First-principles data

Calculations on YCoSb in Pnma with DFT-r2SCAN yield a Co spin moment magnitude (with SOC) of 1.32 μB and a total spin magnetization with SOC of 0.99 μB per formula unit. With r2SCAN+U, we obtain for F7 Tl3 V2 in I4/mmm, #139 a V spin moment magnitude (with SOC) of 2.25 μB. Calculations on SrCmI4 in C2/c with r2SCAN+rVV10 yield a size of the spin moment μS per curium atom with spin-orbit interaction included of 6.73 μB. Calculations on H6 Ir1 K2 in Fm-3m, #225 with DFT-r2SCAN yield an Ir spin moment magnitude (with SOC) of 0.30 μB and a total spin magnetization with SOC of 0.76 μB per formula unit.